Relaxed structures from a DFT study of these cases:
- bis(ethylcyclopentadienyl)ruthenium adsorbed on a full inhibitor layer of imidazole (bound by imidazole → C3H3N2* + ½ H2; 4.4 per nm²) on bare Ru(0001)
- the reaction Ru(EtCp)2 → C14H17Ru* + H* (by C-H scission; Ru(EtCp)2 = bis(ethylcyclopentadienyl)ruthenium) at a full inhibitor layer of imidazole (bound by imidazole → C3H3N2* + ½ H2; 4.4 per nm²) on bare Ru(0001)
- bis(ethylcyclopentadienyl)ruthenium adsorbed on a full inhibitor layer of imidazole (bound by imidazole → C3H3N2* + ½ H2; 4.4 per nm²), less one molecule per cell, on bare Ru(0001)
- the reaction Ru(EtCp)2 → C14H17Ru* + H* (by C-H scission; Ru(EtCp)2 = bis(ethylcyclopentadienyl)ruthenium) at a full inhibitor layer of imidazole (bound by imidazole → C3H3N2* + ½ H2; 4.4 per nm²), less one molecule per cell, on bare Ru(0001)

They can include metastable forms and reference structures, such as a clean host or a free molecule. Learned potentials proposed many of the starting structures, and made any amorphous part.

A slab (C35H39N14Ru101), relaxed in r2SCAN+rVV10 with the first 50 atoms held:
189
Lattice="13.485 0 0 -6.7425 11.6784 0 0 0 27.5" pbc="T T F"
Ru 0 1.557 6
Ru 2.697 1.557 6
Ru 5.394 1.557 6
Ru 8.091 1.557 6
Ru 10.788 1.557 6
Ru -1.349 3.893 6
Ru 1.348 3.893 6
Ru 4.045 3.893 6
Ru 6.742 3.893 6
Ru 9.439 3.893 6
Ru -2.697 6.229 6
Ru 0 6.229 6
Ru 2.697 6.229 6
Ru 5.394 6.229 6
Ru 8.091 6.229 6
Ru -4.046 8.564 6
Ru -1.349 8.564 6
Ru 1.348 8.564 6
Ru 4.045 8.564 6
Ru 6.742 8.564 6
Ru -5.394 10.9 6
Ru -2.697 10.9 6
Ru 0 10.9 6
Ru 2.697 10.9 6
Ru 5.394 10.9 6
Ru 1.348 0.779 8.126
Ru 4.045 0.779 8.126
Ru 6.742 0.779 8.126
Ru 9.439 0.779 8.126
Ru 12.136 0.779 8.126
Ru 0 3.114 8.126
Ru 2.697 3.114 8.126
Ru 5.394 3.114 8.126
Ru 8.091 3.114 8.126
Ru 10.788 3.114 8.126
Ru -1.349 5.45 8.126
Ru 1.348 5.45 8.126
Ru 4.045 5.45 8.126
Ru 6.742 5.45 8.126
Ru 9.439 5.45 8.126
Ru -2.697 7.786 8.126
Ru 0 7.786 8.126
Ru 2.697 7.786 8.126
Ru 5.394 7.786 8.126
Ru 8.091 7.786 8.126
Ru -4.046 10.121 8.126
Ru -1.349 10.121 8.126
Ru 1.348 10.121 8.126
Ru 4.045 10.121 8.126
Ru 6.742 10.121 8.126
Ru 2.694 1.559 10.233
Ru 5.397 1.557 10.247
Ru 10.78 1.559 10.247
Ru 1.349 3.888 10.249
Ru 8.1 6.225 10.246
Ru -4.036 8.57 10.248
Ru 1.354 8.575 10.242
Ru 6.751 8.564 10.234
Ru -5.384 10.899 10.25
Ru -0.001 1.554 10.251
Ru 8.086 1.557 10.265
Ru -1.353 3.891 10.268
Ru 4.039 3.891 10.253
Ru 6.745 3.89 10.254
Ru 9.439 3.88 10.267
Ru -2.691 6.228 10.258
Ru 0.003 6.222 10.258
Ru 2.702 6.227 10.259
Ru 5.394 6.238 10.263
Ru -1.35 8.569 10.253
Ru 4.044 8.567 10.263
Ru -2.691 10.893 10.25
Ru -0.001 10.9 10.26
Ru 2.694 10.899 10.275
Ru 5.391 10.892 10.259
Ru 1.339 0.766 12.263
Ru 4.033 0.811 12.291
Ru 6.763 0.768 12.282
Ru 9.404 0.789 12.318
Ru 12.153 0.769 12.273
Ru -0.019 3.085 12.301
Ru 2.671 3.12 12.345
Ru 5.369 3.1 12.305
Ru 10.785 3.06 12.341
Ru 1.387 5.438 12.315
Ru 9.475 5.433 12.277
Ru -1.371 5.453 12.293
Ru 4.053 5.472 12.279
Ru 6.769 5.48 12.295
Ru -2.689 7.721 12.317
Ru 0.006 7.788 12.264
Ru 2.69 7.784 12.293
Ru 8.095 7.784 12.258
Ru -4.018 10.115 12.331
Ru -1.363 10.092 12.326
Ru 1.34 10.109 12.332
Ru 4.051 10.112 12.326
Ru 6.791 10.121 12.31
Ru 8.048 3.132 12.373
Ru 5.415 7.799 12.361
H 1.48 7.373 13.995
H 10.044 0.415 14.215
C 5.622 4.636 14.303
N -2.675 7.105 14.311
N 1.335 9.55 14.312
N 3.906 0.576 14.404
N 10.71 2.504 14.354
N 0.209 3.164 14.412
N 5.597 3.267 14.417
C 0.325 4.534 14.361
N 1.602 5.011 14.434
N 6.861 5.204 14.411
C 6.25 8.426 14.444
N 4.38 9.761 14.434
N 6.694 9.765 14.421
N -1.841 10.166 14.446
C 5.531 10.491 14.38
C -3.835 11.28 14.431
C -1.679 11.516 14.373
C 1.53 2.724 14.457
C 6.953 2.921 14.506
C 2.398 3.838 14.473
C 7.732 4.098 14.492
H 4.73 5.238 14.505
H 8.736 6.534 14.471
C 4.834 8.42 14.472
C -3.248 10.003 14.48
H 6.026 0.294 14.589
H -0.52 5.176 14.604
H 5.535 11.553 14.629
C 9.991 1.397 14.732
C 1.631 8.249 14.658
H -4.847 11.517 14.721
H 1.757 1.74 14.832
H 6.898 7.644 14.82
H 7.26 1.972 14.921
H 3.372 3.836 14.94
H 8.715 4.225 14.919
H 4.185 7.672 14.908
H -3.681 9.112 14.906
C -3.786 6.628 14.966
H -0.725 7.567 15.097
C -1.71 7.172 15.287
C 10.721 3.3 15.459
H -2.298 4.271 15.47
C 1.386 10.234 15.479
H 1.284 11.305 15.541
N 9.546 1.454 15.987
N 1.845 8.077 15.959
H -6.064 11.056 16.153
H -0.889 1.603 16.314
N -3.593 6.398 16.252
C 10.009 2.647 16.45
C -2.283 6.736 16.462
C 1.693 9.321 16.48
C 0.68 0.112 16.943
C -0.174 1.257 17.045
H 7.086 8.637 17.151
H 5.778 7.459 17.277
H 4.478 9.517 17.279
H -1.826 6.664 17.437
H 9.813 2.981 17.458
H 1.817 9.511 17.535
H 7.425 7.002 17.729
C 6.696 7.813 17.754
H -3.281 11.007 17.799
H -4.478 9.739 17.923
C 1.487 0.026 18.124
H 9.981 0.026 18.194
C 0.094 1.879 18.302
C 4.636 9.961 18.252
C -4.174 10.696 18.359
Ru 6.1 11.525 18.626
H -0.391 2.764 18.686
C 3.964 11.122 18.745
C 1.109 1.121 18.966
C 6.423 8.282 19.178
C 5.553 9.5 19.253
H 5.944 7.472 19.74
H 7.367 8.488 19.691
C -3.807 10.51 19.825
H 1.517 1.338 19.941
H -3.073 9.712 19.943
C 4.459 11.388 20.058
H -3.376 11.42 20.245
H -4.69 10.257 20.415
C 5.438 10.393 20.368
H 10.899 0.524 20.7
H 6 10.321 21.287

A slab (C35H39N14Ru101), relaxed in r2SCAN+rVV10 with the first 50 atoms held:
189
Lattice="13.485 0 0 -6.7425 11.6784 0 0 0 27.5" pbc="T T F"
Ru 0 1.557 6
Ru 2.697 1.557 6
Ru 5.394 1.557 6
Ru 8.091 1.557 6
Ru 10.788 1.557 6
Ru -1.349 3.893 6
Ru 1.348 3.893 6
Ru 4.045 3.893 6
Ru 6.742 3.893 6
Ru 9.439 3.893 6
Ru -2.697 6.229 6
Ru 0 6.229 6
Ru 2.697 6.229 6
Ru 5.394 6.229 6
Ru 8.091 6.229 6
Ru -4.046 8.564 6
Ru -1.349 8.564 6
Ru 1.348 8.564 6
Ru 4.045 8.564 6
Ru 6.742 8.564 6
Ru -5.394 10.9 6
Ru -2.697 10.9 6
Ru 0 10.9 6
Ru 2.697 10.9 6
Ru 5.394 10.9 6
Ru 1.348 0.779 8.126
Ru 4.045 0.779 8.126
Ru 6.742 0.779 8.126
Ru 9.439 0.779 8.126
Ru 12.136 0.779 8.126
Ru 0 3.114 8.126
Ru 2.697 3.114 8.126
Ru 5.394 3.114 8.126
Ru 8.091 3.114 8.126
Ru 10.788 3.114 8.126
Ru -1.349 5.45 8.126
Ru 1.348 5.45 8.126
Ru 4.045 5.45 8.126
Ru 6.742 5.45 8.126
Ru 9.439 5.45 8.126
Ru -2.697 7.786 8.126
Ru 0 7.786 8.126
Ru 2.697 7.786 8.126
Ru 5.394 7.786 8.126
Ru 8.091 7.786 8.126
Ru -4.046 10.121 8.126
Ru -1.349 10.121 8.126
Ru 1.348 10.121 8.126
Ru 4.045 10.121 8.126
Ru 6.742 10.121 8.126
Ru 2.692 1.549 10.243
Ru 5.397 1.551 10.246
Ru 1.342 3.889 10.232
Ru 4.047 3.89 10.247
Ru 6.748 3.888 10.247
Ru -2.691 6.233 10.247
Ru 2.705 6.218 10.235
Ru -4.044 8.577 10.25
Ru 1.337 8.572 10.233
Ru 4.044 8.566 10.245
Ru 6.744 8.571 10.226
Ru 0.003 1.551 10.259
Ru 8.091 1.555 10.26
Ru 10.786 1.557 10.254
Ru -1.352 3.886 10.271
Ru 9.438 3.89 10.267
Ru 0.009 6.227 10.268
Ru 5.391 6.221 10.266
Ru 8.092 6.222 10.254
Ru -1.351 8.564 10.253
Ru -5.393 10.901 10.262
Ru -2.694 10.89 10.253
Ru -0.004 10.898 10.258
Ru 2.707 10.907 10.263
Ru 5.402 10.896 10.267
Ru 1.319 0.757 12.279
Ru 4.032 0.791 12.297
Ru 6.77 0.768 12.273
Ru 9.439 0.78 12.328
Ru 12.101 0.802 12.331
Ru 0.004 3.137 12.317
Ru 2.708 3.078 12.281
Ru 5.393 3.089 12.3
Ru 10.777 3.097 12.325
Ru 1.364 5.419 12.306
Ru -1.364 5.451 12.297
Ru 4.023 5.456 12.282
Ru 6.76 5.453 12.299
Ru 9.473 5.467 12.288
Ru -2.73 7.742 12.298
Ru 0.062 7.805 12.322
Ru 2.68 7.771 12.25
Ru 5.406 7.757 12.33
Ru 8.066 7.792 12.253
Ru -1.357 10.087 12.323
Ru 1.363 10.142 12.311
Ru 4.07 10.071 12.319
Ru 6.779 10.106 12.343
Ru 8.07 3.114 12.357
Ru -4.027 10.127 12.351
N 11.041 1.274 14.114
H 2.161 7.604 14.1
H -0.893 6.324 14.167
N -2.975 6.802 14.179
C 1.159 8.141 14.257
N 1.28 9.553 14.288
N 3.852 0.529 14.42
C 1.46 2.64 14.424
N 5.74 3.151 14.422
N 0.437 3.553 14.433
C 7.807 4.131 14.446
C 5.66 4.516 14.36
N 6.86 5.168 14.421
C 4.832 8.208 14.414
C 6.253 8.161 14.39
N 4.432 9.565 14.443
N -1.777 10.18 14.431
C -1.696 11.546 14.354
C 7.122 2.892 14.457
C 2.711 3.312 14.476
N 2.455 4.679 14.505
C 1.098 4.791 14.457
C -1.88 6.012 14.538
N 6.747 9.485 14.458
C -3.165 9.937 14.49
C 5.621 10.247 14.469
C -3.837 11.173 14.47
H 5.978 0.39 14.564
H 4.73 5.032 14.59
H 3.134 11.212 14.631
C 9.971 0.608 14.688
H 1.262 1.6 14.66
C 11.029 2.536 14.702
H -1.571 3.155 14.656
H 6.84 7.324 14.741
H 3.656 2.901 14.797
H 8.794 4.338 14.821
H 4.177 7.457 14.84
H 5.661 11.285 14.752
H -4.841 11.353 14.824
H 7.496 1.972 14.884
H 0.645 5.67 14.907
H -3.525 9.009 14.899
C 9.638 6.652 15.204
H 8.661 7.111 15.212
N 0.697 7.689 15.498
C 0.874 9.941 15.48
N 9.384 1.331 15.668
C 10.029 2.499 15.688
C -2.159 5.483 15.789
H 0.83 10.979 15.78
H 12.737 1.243 16.161
N -3.392 5.876 16.191
C 0.512 8.777 16.214
H 9.786 3.273 16.402
H -1.521 4.871 16.41
H -5.98 10.663 16.439
H 4.104 9.336 16.932
C -0.239 0.905 17.052
H 5.37 7.237 17.111
H 0.124 8.742 17.224
C -6.172 11.41 17.196
H 6.743 8.332 17.269
H 2.854 11.594 17.663
C 6.19 7.532 17.769
H 6.852 6.671 17.88
C 4.132 9.771 17.92
C -0.268 1.569 18.315
C 3.456 10.969 18.308
H -0.804 2.479 18.541
C -5.689 11.348 18.542
Ru 5.609 11.256 18.53
H -4.958 9.359 18.59
H -3.724 10.586 18.775
C 4.86 9.268 19.049
C 5.666 8.007 19.119
C -4.745 10.317 19.077
C 0.524 0.81 19.231
H 5.048 7.216 19.562
C 3.757 11.216 19.681
H 6.5 8.161 19.81
C 4.621 10.172 20.135
H 10.15 0.374 20.268
H 0.685 1.051 20.27
C -4.794 10.155 20.591
H -4.143 9.343 20.917
H 7.674 9.938 20.921
H 5.031 10.077 21.13
H -4.467 11.065 21.097

A slab (C21H21N14Ru100), relaxed in r2SCAN+rVV10 with the first 50 atoms held:
156
Lattice="13.485 0 0 -6.7425 11.6784 0 0 0 25" pbc="T T F"
Ru 0 1.557 6
Ru 2.697 1.557 6
Ru 5.394 1.557 6
Ru 8.091 1.557 6
Ru 10.788 1.557 6
Ru -1.349 3.893 6
Ru 1.348 3.893 6
Ru 4.045 3.893 6
Ru 6.742 3.893 6
Ru 9.439 3.893 6
Ru -2.697 6.229 6
Ru 0 6.229 6
Ru 2.697 6.229 6
Ru 5.394 6.229 6
Ru 8.091 6.229 6
Ru -4.046 8.564 6
Ru -1.349 8.564 6
Ru 1.348 8.564 6
Ru 4.045 8.564 6
Ru 6.742 8.564 6
Ru -5.394 10.9 6
Ru -2.697 10.9 6
Ru 0 10.9 6
Ru 2.697 10.9 6
Ru 5.394 10.9 6
Ru 1.348 0.779 8.126
Ru 4.045 0.779 8.126
Ru 6.742 0.779 8.126
Ru 9.439 0.779 8.126
Ru 12.136 0.779 8.126
Ru 0 3.114 8.126
Ru 2.697 3.114 8.126
Ru 5.394 3.114 8.126
Ru 8.091 3.114 8.126
Ru 10.788 3.114 8.126
Ru -1.349 5.45 8.126
Ru 1.348 5.45 8.126
Ru 4.045 5.45 8.126
Ru 6.742 5.45 8.126
Ru 9.439 5.45 8.126
Ru -2.697 7.786 8.126
Ru 0 7.786 8.126
Ru 2.697 7.786 8.126
Ru 5.394 7.786 8.126
Ru 8.091 7.786 8.126
Ru -4.046 10.121 8.126
Ru -1.349 10.121 8.126
Ru 1.348 10.121 8.126
Ru 4.045 10.121 8.126
Ru 6.742 10.121 8.126
Ru 2.693 1.549 10.242
Ru 5.396 1.551 10.247
Ru 1.343 3.889 10.231
Ru 4.048 3.891 10.247
Ru 6.748 3.888 10.247
Ru -2.692 6.233 10.245
Ru 2.706 6.218 10.236
Ru -4.044 8.577 10.25
Ru 1.338 8.572 10.233
Ru 4.045 8.565 10.249
Ru 6.743 8.57 10.229
Ru 0.003 1.551 10.258
Ru 8.09 1.555 10.259
Ru 10.786 1.557 10.254
Ru -1.352 3.885 10.269
Ru 9.439 3.89 10.267
Ru 0.009 6.228 10.265
Ru 5.391 6.223 10.269
Ru 8.093 6.221 10.255
Ru -1.351 8.565 10.252
Ru -5.394 10.9 10.262
Ru -2.695 10.89 10.254
Ru -0.004 10.898 10.257
Ru 2.707 10.906 10.263
Ru 5.403 10.895 10.267
Ru 1.32 0.758 12.276
Ru 4.029 0.789 12.302
Ru 6.769 0.769 12.272
Ru 9.437 0.78 12.327
Ru 12.1 0.8 12.328
Ru 0.004 3.138 12.315
Ru 2.709 3.078 12.279
Ru 5.393 3.089 12.3
Ru 10.78 3.095 12.326
Ru -1.362 5.449 12.293
Ru 1.364 5.42 12.303
Ru 4.024 5.457 12.284
Ru 6.761 5.453 12.3
Ru 9.475 5.469 12.289
Ru -2.728 7.741 12.296
Ru 0.062 7.805 12.32
Ru 2.68 7.77 12.252
Ru 5.408 7.762 12.338
Ru 8.067 7.791 12.254
Ru -1.358 10.09 12.321
Ru 1.363 10.141 12.309
Ru 4.072 10.073 12.319
Ru 6.78 10.107 12.345
Ru 8.072 3.114 12.357
Ru -4.029 10.129 12.353
N 11.044 1.264 14.114
H 2.157 7.602 14.108
H -0.9 6.304 14.152
N -2.986 6.778 14.167
C 1.155 8.139 14.253
N 1.278 9.551 14.288
N 3.81 0.515 14.433
C 1.461 2.639 14.417
N 5.74 3.145 14.422
N 0.44 3.555 14.429
C 7.81 4.118 14.448
C 5.665 4.511 14.359
N 6.868 5.159 14.421
C 4.836 8.237 14.437
C 6.255 8.171 14.415
N -1.772 10.193 14.423
C -1.724 11.562 14.358
C 7.121 2.882 14.457
C 2.714 3.309 14.475
N 2.46 4.676 14.504
C 1.103 4.792 14.454
C -1.888 5.988 14.523
N 6.767 9.488 14.475
N 4.454 9.596 14.457
C -3.152 9.917 14.488
C 5.652 10.263 14.479
C -3.856 11.135 14.482
H 5.937 0.427 14.568
H 1.261 1.596 14.636
H 4.737 5.03 14.59
H 3.121 11.208 14.61
C 9.961 0.603 14.675
C 11.047 2.513 14.724
H -1.553 3.132 14.674
H 5.705 11.306 14.745
H 3.658 2.896 14.794
H 8.797 4.318 14.827
H 6.834 7.324 14.754
H 4.168 7.492 14.849
H 7.493 1.96 14.882
H 0.65 5.671 14.902
H -3.487 8.976 14.887
H -4.861 11.277 14.853
C 9.634 6.635 15.199
H 8.659 7.097 15.21
N 0.664 7.687 15.482
C 0.84 9.938 15.469
N 9.382 1.317 15.665
C 10.041 2.477 15.703
C -2.161 5.467 15.779
H 0.793 10.976 15.768
N 10.095 5.863 16.186
C 0.459 8.775 16.193
H 9.802 3.245 16.424
H -1.521 4.859 16.401
H 0.037 8.738 17.188

A slab (C35H39N14Ru101), relaxed in r2SCAN+rVV10 with the first 50 atoms held:
189
Lattice="13.485 0 0 -6.7425 11.6784 0 0 0 27.5" pbc="T T F"
Ru 0 1.557 6
Ru 2.697 1.557 6
Ru 5.394 1.557 6
Ru 8.091 1.557 6
Ru 10.788 1.557 6
Ru -1.349 3.893 6
Ru 1.348 3.893 6
Ru 4.045 3.893 6
Ru 6.742 3.893 6
Ru 9.439 3.893 6
Ru -2.697 6.229 6
Ru 0 6.229 6
Ru 2.697 6.229 6
Ru 5.394 6.229 6
Ru 8.091 6.229 6
Ru -4.046 8.564 6
Ru -1.349 8.564 6
Ru 1.348 8.564 6
Ru 4.045 8.564 6
Ru 6.742 8.564 6
Ru -5.394 10.9 6
Ru -2.697 10.9 6
Ru 0 10.9 6
Ru 2.697 10.9 6
Ru 5.394 10.9 6
Ru 1.348 0.779 8.126
Ru 4.045 0.779 8.126
Ru 6.742 0.779 8.126
Ru 9.439 0.779 8.126
Ru 12.136 0.779 8.126
Ru 0 3.114 8.126
Ru 2.697 3.114 8.126
Ru 5.394 3.114 8.126
Ru 8.091 3.114 8.126
Ru 10.788 3.114 8.126
Ru -1.349 5.45 8.126
Ru 1.348 5.45 8.126
Ru 4.045 5.45 8.126
Ru 6.742 5.45 8.126
Ru 9.439 5.45 8.126
Ru -2.697 7.786 8.126
Ru 0 7.786 8.126
Ru 2.697 7.786 8.126
Ru 5.394 7.786 8.126
Ru 8.091 7.786 8.126
Ru -4.046 10.121 8.126
Ru -1.349 10.121 8.126
Ru 1.348 10.121 8.126
Ru 4.045 10.121 8.126
Ru 6.742 10.121 8.126
Ru 0.003 1.576 10.24
Ru 2.714 1.559 10.244
Ru 10.771 1.57 10.235
Ru 4.059 3.879 10.248
Ru 6.746 3.889 10.246
Ru 2.709 6.243 10.248
Ru 5.401 6.228 10.245
Ru 8.092 6.229 10.25
Ru -4.043 8.563 10.248
Ru 1.356 8.574 10.25
Ru 4.042 8.563 10.249
Ru -5.412 10.896 10.244
Ru -2.692 10.889 10.242
Ru 5.401 10.898 10.225
Ru 5.4 1.559 10.251
Ru 8.107 1.552 10.261
Ru -1.351 3.889 10.254
Ru 1.355 3.9 10.277
Ru 9.452 3.887 10.255
Ru -2.693 6.237 10.257
Ru -0.015 6.237 10.253
Ru -1.348 8.564 10.259
Ru 6.736 8.576 10.263
Ru 0.006 10.881 10.271
Ru 2.685 10.903 10.257
Ru 12.156 0.78 12.24
Ru 4.089 0.733 12.292
Ru 1.363 0.797 12.258
Ru 6.778 0.769 12.262
Ru 9.456 0.775 12.319
Ru -0.012 3.138 12.333
Ru 5.441 3.069 12.342
Ru 8.108 3.096 12.338
Ru 6.747 5.44 12.303
Ru 9.455 5.435 12.255
Ru -1.34 5.467 12.288
Ru 1.319 5.509 12.29
Ru 4.054 5.531 12.325
Ru -0.021 7.792 12.274
Ru 5.39 7.772 12.295
Ru 8.079 7.801 12.302
Ru -1.4 10.149 12.324
Ru 4.028 10.101 12.273
Ru -4.087 10.157 12.271
Ru 2.734 3.039 12.378
Ru 10.81 3.131 12.357
Ru -2.718 7.75 12.366
Ru 2.656 7.79 12.352
Ru 1.314 10.12 12.375
Ru 6.734 10.165 12.359
H 2.749 4.618 13.113
H 8.085 6.827 13.985
H 1.418 6.159 14.122
C 3.662 6.486 14.096
N -2.22 11.021 14.114
C 1.557 2.203 14.206
H -4 9.717 14.199
C 12.285 0.262 14.311
H 1.465 1.096 14.291
H -1.988 5.585 14.339
N 4.213 11.523 14.278
N 10.904 3.482 14.407
C 5.742 4.197 14.414
C 7.926 4.22 14.421
N 6.816 5.065 14.399
C 2.278 6.847 14.384
N -3.379 7.573 14.388
C 4.249 10.143 14.425
N 0.997 10.204 14.436
C -3.555 10.705 14.438
N 6.064 2.886 14.47
C 7.485 2.872 14.463
N 0.416 2.978 14.458
C 8.734 7.551 14.546
C 5.633 9.756 14.528
N 6.431 10.851 14.473
C 2.681 2.909 14.726
H 4.763 4.538 14.706
H 8.882 4.611 14.749
H -0.326 8.542 14.656
H 12.523 1.224 14.762
H 3.382 9.613 14.795
H 7.996 2.049 14.937
C -2.249 4.708 14.939
H 6.04 8.811 14.863
H 3.645 2.509 14.998
C 4.92 0.17 15.12
H 8.855 0.219 15.11
C 0.881 4.064 15.107
C 0.143 9.394 15.135
H 5.903 0.607 15.15
N 2.196 4.068 15.332
C 4.421 6.819 15.268
H 5.502 6.792 15.34
H 10.282 1.699 15.403
H 0.225 4.849 15.449
C 1.381 11.147 15.352
C 10.582 2.73 15.49
C -2.909 7.928 15.605
C -3.832 11.34 15.64
C 2.227 7.206 15.806
N 8.332 7.863 15.788
H -1.862 8.07 15.804
N 3.992 0.369 16.051
H -4.743 11.275 16.215
C -2.381 4.63 16.308
C 3.564 7.417 16.263
H 1.355 7.583 16.315
C 0.049 9.876 16.42
C -4 8.094 16.454
N 0.848 10.98 16.55
N 10.694 3.375 16.644
Ru 3.297 5.309 16.66
H 6.635 5.28 16.79
H 4.278 9.321 16.83
H -2.22 5.401 17.046
H 4.533 2.66 17.094
H -0.535 9.502 17.248
H 6.894 2.801 17.253
C 4.018 8.379 17.326
H -3.991 8.374 17.497
C 4.183 3.544 17.608
H 8.293 3.728 17.787
C 6.44 4.864 17.782
H 4.957 8.019 17.755
H 2.018 3.069 17.945
C 7.227 3.566 17.957
C 4.967 4.678 17.991
H 2.144 9.246 17.966
C 2.849 3.744 18.092
C 2.979 8.692 18.395
H 6.794 5.619 18.49
C 4.098 5.57 18.692
C 2.787 5.003 18.751
H 2.583 7.787 18.859
H 7.098 3.159 18.962
H 4.4 6.505 19.132
H 1.92 5.429 19.231
H 3.413 9.316 19.176

A slab (C35H39N14Ru101), relaxed in r2SCAN+rVV10 with the first 50 atoms held:
189
Lattice="13.485 0 0 -6.7425 11.6784 0 0 0 27.5" pbc="T T F"
Ru 0 1.557 6
Ru 2.697 1.557 6
Ru 5.394 1.557 6
Ru 8.091 1.557 6
Ru 10.788 1.557 6
Ru -1.349 3.893 6
Ru 1.348 3.893 6
Ru 4.045 3.893 6
Ru 6.742 3.893 6
Ru 9.439 3.893 6
Ru -2.697 6.229 6
Ru 0 6.229 6
Ru 2.697 6.229 6
Ru 5.394 6.229 6
Ru 8.091 6.229 6
Ru -4.046 8.564 6
Ru -1.349 8.564 6
Ru 1.348 8.564 6
Ru 4.045 8.564 6
Ru 6.742 8.564 6
Ru -5.394 10.9 6
Ru -2.697 10.9 6
Ru 0 10.9 6
Ru 2.697 10.9 6
Ru 5.394 10.9 6
Ru 1.348 0.779 8.126
Ru 4.045 0.779 8.126
Ru 6.742 0.779 8.126
Ru 9.439 0.779 8.126
Ru 12.136 0.779 8.126
Ru 0 3.114 8.126
Ru 2.697 3.114 8.126
Ru 5.394 3.114 8.126
Ru 8.091 3.114 8.126
Ru 10.788 3.114 8.126
Ru -1.349 5.45 8.126
Ru 1.348 5.45 8.126
Ru 4.045 5.45 8.126
Ru 6.742 5.45 8.126
Ru 9.439 5.45 8.126
Ru -2.697 7.786 8.126
Ru 0 7.786 8.126
Ru 2.697 7.786 8.126
Ru 5.394 7.786 8.126
Ru 8.091 7.786 8.126
Ru -4.046 10.121 8.126
Ru -1.349 10.121 8.126
Ru 1.348 10.121 8.126
Ru 4.045 10.121 8.126
Ru 6.742 10.121 8.126
Ru 0.001 1.573 10.239
Ru 10.771 1.571 10.234
Ru 4.059 3.876 10.244
Ru 6.747 3.892 10.247
Ru 2.704 6.241 10.235
Ru 5.402 6.227 10.249
Ru -4.043 8.564 10.248
Ru 1.354 8.574 10.249
Ru 4.04 8.561 10.246
Ru -5.413 10.895 10.243
Ru -2.692 10.891 10.243
Ru 5.399 10.896 10.224
Ru 8.104 1.55 10.259
Ru 2.714 1.561 10.254
Ru 5.4 1.563 10.261
Ru -1.353 3.889 10.254
Ru 1.355 3.898 10.272
Ru 9.454 3.888 10.255
Ru -2.692 6.237 10.259
Ru -0.013 6.235 10.265
Ru 8.093 6.23 10.25
Ru -1.348 8.564 10.26
Ru 6.735 8.576 10.261
Ru 0.005 10.882 10.269
Ru 2.685 10.903 10.255
Ru 12.153 0.775 12.24
Ru 4.086 0.729 12.297
Ru 1.362 0.79 12.259
Ru 6.78 0.767 12.265
Ru 9.456 0.772 12.317
Ru -0.007 3.143 12.326
Ru 8.12 3.094 12.324
Ru 9.458 5.437 12.257
Ru -1.342 5.466 12.292
Ru 1.348 5.487 12.279
Ru 4.029 5.537 12.3
Ru 6.75 5.45 12.304
Ru -0.023 7.796 12.279
Ru 2.646 7.771 12.349
Ru 5.393 7.771 12.29
Ru 8.078 7.805 12.301
Ru 4.024 10.095 12.27
Ru -4.087 10.158 12.269
Ru -1.401 10.151 12.324
Ru 2.68 3.067 12.368
Ru 5.479 3.067 12.382
Ru 10.815 3.129 12.365
Ru -2.719 7.748 12.367
Ru 1.314 10.121 12.373
Ru 6.732 10.161 12.358
H 4 3.931 13.12
H 8.053 6.887 14.007
H 1.391 6.076 14.097
C 3.631 6.42 14.088
N -2.236 11.021 14.112
C 1.529 2.2 14.193
H -3.986 9.684 14.21
C 12.276 0.243 14.31
H 1.447 1.09 14.281
H -1.982 5.58 14.345
C 2.245 6.781 14.344
N 4.201 11.512 14.277
N 10.929 3.473 14.418
C 8.024 4.292 14.386
N 6.887 5.101 14.416
N -3.378 7.558 14.389
C 4.23 10.133 14.422
N 0.992 10.208 14.431
C -3.559 10.677 14.448
N 6.207 2.902 14.53
C 7.625 2.929 14.466
N 0.387 2.968 14.455
C 5.854 4.201 14.492
C 5.611 9.736 14.523
N 6.416 10.827 14.47
C 8.739 7.573 14.568
H -0.321 8.536 14.646
C 2.65 2.912 14.707
H 8.978 4.713 14.684
H 12.521 1.203 14.762
H 4.872 4.524 14.798
H 3.357 9.605 14.78
H 8.176 2.13 14.934
C -2.227 4.7 14.947
H 6.012 8.788 14.856
H 3.612 2.511 14.981
C 4.884 0.205 15.098
H 8.825 0.238 15.107
H 5.852 0.675 15.113
C 0.851 4.053 15.104
C 0.135 9.395 15.124
N 2.168 4.065 15.315
C 4.378 6.787 15.259
H 5.459 6.774 15.338
C 1.352 11.162 15.344
H 10.331 1.686 15.424
C 10.622 2.719 15.506
H 0.194 4.835 15.453
C -2.881 7.891 15.605
C -3.85 11.327 15.637
C 2.175 7.145 15.77
N 8.363 7.887 15.815
H -1.826 7.992 15.79
N 3.955 0.395 16.03
C 3.503 7.393 16.235
H -4.758 11.25 16.216
C -2.351 4.625 16.317
H 1.291 7.512 16.267
C 0.016 9.888 16.403
C -3.953 8.081 16.469
N 0.803 11 16.535
Ru 3.282 5.285 16.639
N 10.734 3.367 16.658
H 4.141 9.327 16.794
H 6.747 4.09 16.912
H 4.507 2.627 17.077
H -2.192 5.398 17.053
H -0.579 9.517 17.224
H 6.678 5.798 17.321
C 3.93 8.374 17.292
H -3.923 8.351 17.514
C 4.173 3.518 17.592
C 6.443 4.794 17.688
H 4.89 8.057 17.709
C 4.976 4.65 17.929
H 2.01 3.074 17.992
H 2.018 9.134 17.956
C 2.853 3.74 18.105
C 2.896 8.645 18.378
C 4.139 5.564 18.641
H 8.314 4.564 18.746
C 2.826 5.008 18.749
H 2.571 7.73 18.873
C 7.246 4.502 18.959
H 4.461 6.507 19.054
H 3.307 9.317 19.132
H 1.977 5.451 19.246
H 7.035 3.498 19.33
H 7.006 5.215 19.75
